Simulation summary

* YLF (lithium yttrium tetrafluoride), at the r²SCAN equilibrium geometry: r2SCAN0 theoretical E$_g$ (direct) 11.58 eV; vs measured: optical gap 10.7 eV (single crystal, reflection spectra)
* beta-gallium sesquiselenide: HSEsol theoretical E$_g$ (direct) 2.10 eV; vs measured: band gap 1.98 eV (β, 300 K, electrical)